First-principles data

Ce-doped polar orthorhombic (Pca2_1) HfO₂ with Ce on 6.25% of cation sites, the dopants filling adjacent cation planes normal to the polar phase's c axis in turn, Hf₃₀Ce₂O₆₄ cell at zero stress, coherent polarization reversal along the Pbcm pathway, O ions moving across the cation planes / r²SCAN+rVV10 (remark: this method missed its lab check; real films switch at far lower fields) / theoretical intrinsic coercivity from the steepest slope of the polarization-reversal path, forward 16.5 MV/cm / homogeneous-switching coercive field from the path's steepest slope, backward 16.5 MV/cm